DFT results

product complex of the gas-phase ligand exchange Ta((CH3)3CN)(N(CH3)2)3 + Si2H6 → TaH((CH3)3CN)(N(CH3)2)2 + CH3N(CH3)SiH2SiH3, singlet by ωB97X-D3(BJ) => ΔS(298 K, 1 bar) relative to separated reactants -192.9 J/(mol K), Hirshfeld charge of the first reactant fragment 0.10 e